Computed values

Task: estimate the PBEsol result for RhCo2 in Fd-3m.
Answer: unit-cell edge length a 6.550 Å, mass per unit volume 10.44 g/cc and nearest-neighbor distance averaged over all atoms 2.449 Å

Task: estimate the r²SCAN result for Nb6FeRh in Pm-3.
Answer: unit-cell edge length a 5.100 Å, mass per unit volume 8.965 g/cc and nearest-neighbor distance averaged over all atoms 2.605 Å